Calculated properties

Q: What does MGGAC give for V(O)^× in CsTiO6I (P312) (27-atom supercell)?
A: The theoretical widest gap near the Fermi level is 2.935 eV and the theoretical gap between filled and empty levels is 2.935 eV.

Q: What does r²SCAN+D3(BJ)-ATM give for Li(i)^× in Cd4HgZnS6 (P3m1) (36-atom supercell)?
A: The theoretical widest gap near the Fermi level is 1.172 eV and the theoretical gap between filled and empty levels is 0.000 eV.

Task: estimate the HSEsol result for KMgSbCl6 (P312).
Answer: theoretical widest gap near the Fermi level 4.244 eV and theoretical gap between filled and empty levels 4.244 eV

Task: estimate the AM05 result for a neutral Te vacancy (site 4 of 5) in Cd7S2Te5 (R3m) (42-atom cell).
Answer: theoretical widest gap near the Fermi level 0.221 eV and theoretical gap between filled and empty levels 0.221 eV